{"compound": "KI2", "space_group": "C2/m", "method": "r²SCAN+rVV10 shifted to the HSE06 gap", "refractive index at long wavelengths": 2.21, "electronic permittivity": 4.90, "refractive index at 589 nm": 2.83, "birefringence at long wavelengths": 1.261, "birefringence at 589 nm": 2.482, "onset of direct absorption at 1 per μm [eV]": 2.40}
{"compound": "NbBiBa₂O₆", "space_group": "C2/m, no. 12", "method": "r²SCAN shifted to the HSE06 gap + SOC", "refractive index at 589 nm (along b)": 2.42, "refractive index at 589 nm (at 9° from a)": 2.43, "refractive index at 589 nm (nearly perpendicular to the ab plane)": 2.43}
{"compound": "HgSrRbBr₅", "space_group": "C2/c, no. 15", "method": "r²SCAN+rVV10", "field gradient Vzz (Rb) [×10²¹ V/m²]": 3.65, "field gradient's asymmetry (Rb)": 0.17, "quadrupole coupling size (Rb) [MHz]": 11.8, "highest NQR line (Rb) [MHz]": 5.93, "field gradient Vzz (Sr) [×10²¹ V/m²]": -5.52, "field gradient's asymmetry (Sr)": 0.03}
{"compound": "SrCuGa3", "space_group": "I4mm", "method": "r2SCAN meta-GGA", "formation energy [eV per atom]": -0.43}
{"compound": "Sn₂Mg₃CuS₈", "space_group": "Imm2, no. 44", "method": "r2SCAN meta-GGA", "elastic constant (C44) [GPa]": 32.2, "elastic constant (C55) [GPa]": 24.6, "elastic constant (C66) [GPa]": 15.6}
{"compound": "Ru₃Zr₃SiP₂", "space_group": "P6̄2m, no. 189", "method": "r2SCAN meta-GGA", "plasma frequency [eV]": 3.45, "rms Fermi velocity [×10⁵ m/s]": 3.81, "resistivity times mean free path [×10⁻¹⁶ Ω m²]": 16.8, "lowest plasma frequency [eV]": 2.64, "highest plasma frequency [eV]": 4.68, "resistivity times mean free path along best axis [×10⁻¹⁶ Ω m²]": 9.17}
{"compound": "In₅Sb", "space_group": "Cmmm, no. 65", "method": "r2SCAN meta-GGA", "electrons per atom (filled shells, In 5s)": 1.3, "band centre from the Fermi level (filled shells, In 5s) [eV]": -4.84, "electrons per atom (filled shells, In 5p)": 1.7, "band centre from the Fermi level (filled shells, In 5p) [eV]": -3.31, "electrons per atom (filled shells, Sb 5s)": 1.7, "band centre from the Fermi level (filled shells, Sb 5s) [eV]": -9.02}
{"compound": "Pt₆CrSb", "space_group": "P4/mmm, no. 123", "method": "r2SCAN meta-GGA", "site moments (Cr) [μB]": 3.31}
{"compound": "CoTi₃", "space_group": "Cmcm, no. 63", "method": "r2SCAN meta-GGA", "plasma frequency [eV]": 1.61, "rms Fermi velocity [×10⁵ m/s]": 1.43, "resistivity times mean free path [×10⁻¹⁶ Ω m²]": 30.0, "lowest plasma frequency [eV]": 1.04, "highest plasma frequency [eV]": 1.88, "resistivity times mean free path along best axis [×10⁻¹⁶ Ω m²]": 22.7}
{"compound": "SnRuFeNb", "space_group": "F4̄3m, no. 216", "method": "r2SCAN meta-GGA", "states at the Fermi level per eV per atom of its element (Nb 4d)": 0.23, "states at the Fermi level per eV per atom of its element (Fe 3d)": 0.53, "states at the Fermi level per eV per atom of its element (Ru 4d)": 0.34, "states at the Fermi level per eV per atom of its element (Sn 5s)": 0.009, "states at the Fermi level per eV per atom of its element (Sn 5p)": 0.11}
{"compound": "Sn₃Tl₂Te₄", "space_group": "C2/m, no. 12", "method": "r²SCAN+rVV10", "absorption of a small sphere in water (400 to 700 nm) [μm²/μm³]": 8.6, "absorption of a small sphere in water (700 to 1350 nm) [μm²/μm³]": 1.9}
{"compound": "HgKCsBr₄", "space_group": "P2₁/m, no. 11", "method": "r²SCAN+rVV10", "electron mass (along b) [m_e]": 0.46, "electron mass (at 7° from c) [m_e]": 0.62, "electron mass (at 7° from the normal to the bc plane) [m_e]": 0.74}
{"compound": "NiCaGe", "space_group": "P2₁/c, no. 14", "method": "r2SCAN meta-GGA", "reflectance (450 nm) [%]": 49, "reflectance (550 nm) [%]": 51, "reflectance (633 nm) [%]": 54, "reflectance (650 nm) [%]": 54}
{"compound": "C₁₂H₁₁ClO", "space_group": "Cc, no. 9", "method": "r²SCAN+rVV10", "electrons per atom (filled shells, Cl 3p)": 5.1, "band centre from the valence band top (filled shells, Cl 3p) [eV]": -3.49}
{"compound": "C13H16AuCl3N2", "space_group": "P-1", "method": "r²SCAN+rVV10", "mean Bader basin volume (N) [Å³]": 10.7, "mean Bader basin volume (H) [Å³]": 6.2, "mean Bader basin volume (Au) [Å³]": 28.6, "mean Bader basin volume (C) [Å³]": 10.0, "mean Bader basin volume (Cl) [Å³]": 29.2}
{"compound": "NiCo₂Zr₂", "space_group": "Immm, no. 71", "method": "r2SCAN meta-GGA", "volume [Å³ per atom]": 15.1}